Computed values

crystal & case & functional & remark & minimum In–C bond length [angstrom] & longest In–C bond length [angstrom] & d_min(In_ads–F_surf) [angstrom] & longest In–F bond length to the surface [angstrom] & height above the topmost non-hydrogen atom of the adsorbate-free surface [angstrom] \\
\hline
F-terminated m-HfO₂(1̄11) (18.3 F nm⁻²) & In atom (in C2H6In; bonded to 2 C, and to 2 F of the surface) of reacted InMe3 (split into C2H6In (on F) and CH3 (on Hf)), surface concentration Γ = 0.76 nm⁻² & r²SCAN+rVV10 & the surface is metastable, as it has a lower form; other products may be lower & 2.12 & 2.13 & 2.26 & 2.27 & 1.4 \\